compound; space group; case; method; remark; result
strontium copper oxide (SrCu2O2); I41/amd, #141; carriers: both; PBEsol, with HSE06's band energies; -; "acoustic-mode share of the resistance to electron transport, to the nearest 5 percent 0.00 %; HSE06 electron DOS effective mass 0.36 m0"
chalcopyrite CuBSe2; -; gap: HSE06, wavelength: 589, thickness: 500; r²SCAN+rVV10 with independent particles and HSE06's gap, at 589 nm; -; "real part of the refractive index at 589 nm (provided the direct gap exceeds the photon energy) 3.071; birefringence at 589 nm (if below the direct band gap) 0.020"
ThP2S6; P42/m, #84; (120) surface; r²SCAN+rVV10; -; surface energy σ 0.44 J/m²
chalcopyrite LiAlTe2; -; -; HSEsol; -; "theoretical minimum direct band gap 2.96 eV; ρ_calc 4.11 g/cc; E_hull (compound itself excluded from the hull) -55 meV/atom"
hexagonal Pd2Ge; P-62m, #189; wavelength: 555, thickness: 200; PBEsol, for the best-conducting or the mean polarisation; above a zero of ε1 at 1.08 eV that is too damped to count; lowest plasmon resonance energy (max-conductivity or avg. polarization) 15.25 eV
Nb2AuAl3 intermetallic; P4/mmm, #123; -; r²SCAN, for the best-conducting or the mean polarisation; above a zero of ε1 at 2.76 eV that is too damped to count; lowest plasmon resonance energy (max-conductivity or avg. polarization) 17.38 eV
Ag4SbSe5; I4/m, #87; -; r2SCAN; -; net spin moment 0.00 μ_B/atom
DyAlO3 perovskite; -; -; r²SCAN0; -; "optical dielectric constant 3.59; minimum optical phonon frequency at q = 0 104 1/cm; ω_max(Γ) with LO–TO splitting 790 1/cm"